Computed values

crystal; system; method; remark; Bader charge of B (ground state) [e]; Bader charge of B (with the core hole, counting its charge) [e]; adsorbate's gain of Bader electrons with the core hole (which overstates the charge transfer)
Si₃N₄ (amorphous, 4.3 NH₂ + 4.3 NH per nm²); "B atom (in B2H6; bonded to 3 H, and to N of the surface) of reacted B2H6 (rearranged), adsorbed at a surface density of 0.86 × 10¹⁴ per cm²"; r2SCAN on r2SCAN+rVV10 geometries; "one small patch, and a learned potential made the glass; the surface is metastable, as it has a lower form; other products may be lower"; 1.88; 0.26; 0.51